DFT results

ordered Ba1.5Ca0.5AuO2Cl (Pm, No. 6) by TM → hole eff. mass (directional harmonic avg.) 4.301 mₑ, Ba2AuO2Cl–Ca2AuO2Cl mixing energy (R-3m endmembers as reference) 25.05 meV per atom
Sr6ZrO8 (Fm-3m, No. 225) by rSCAN (remark: doubtful) → hole eff. mass (directional harmonic avg.) 1.354 mₑ
Rb3KZnP2 (R3m, No. 160) by DFT-PBEsol (remark: doubtful) → hole eff. mass (directional harmonic avg.) 2.191 mₑ
K4LiAg3Se4 (I-42m, No. 121) by vdW-DF (remark: doubtful) → hole eff. mass (directional harmonic avg.) 0.540 mₑ
ordered AgCd1.5Hg0.5AlS4 (Pm, No. 6) by DFT-HSE06 → hole eff. mass (directional harmonic avg.) 0.487 mₑ, AgCd2AlS4–AgHg2AlS4 mixing energy (Ama2 endmembers as reference) -1.905 meV per atom
GeSe (R-3m, No. 166), 2D form, 2 ML by LDA (VWN) → hole eff. mass (directional harmonic avg.) 0.241 mₑ
ordered AuBr0.5I0.5 (P42cm, No. 101) by optB88-vdW → hole eff. mass (directional harmonic avg.) 0.654 mₑ, VRH shear modulus G 5.78 GPa, Young's modulus E in the Hill approximation 15.72 GPa, c11 25.14 GPa, c12 16.54 GPa
ordered HgAl2.5In1.5Sb4Te (Pm, No. 6) by DFT-PBEsol → hole eff. mass (directional harmonic avg.) 0.082 mₑ, HgIn4Sb4Te–HgAl4Sb4Te mixing energy (R3m endmembers as reference) 5.032 meV per atom
Zn2In2O5 (R3m, No. 160) by DFT-PBEsol → hole eff. mass (directional harmonic avg.) 1.776 mₑ, VRH shear modulus G 45.26 GPa, Young's modulus E in the Hill approximation 123.2 GPa, c11 224.8 GPa, c12 151.9 GPa
PbCd3S4 (Cm, No. 8) by DFT-r2SCAN → hole eff. mass (directional harmonic avg.) 0.924 mₑ, VRH shear modulus G 11.87 GPa, Young's modulus E in the Hill approximation 32.15 GPa, Poisson's ratio (Voigt–Reuss–Hill average) 0.354, longitudinal sound speed in the polycrystalline material 3.131 km s⁻¹, polycrystalline shear wave velocity 1.489 km s⁻¹
Cs4AcY3Te8 (C2/m, No. 12) by DFT-r2SCAN → hole eff. mass (directional harmonic avg.) 0.612 mₑ, CsAcTe2–CsYTe2 mixing energy (P63/mmc endmembers as reference) 13.09 meV per atom
CuTa2O6 (P-1, No. 2) by r2SCAN+rVV10 (remark: not the ground state; doubtful) → hole eff. mass (directional harmonic avg.) 1.147 mₑ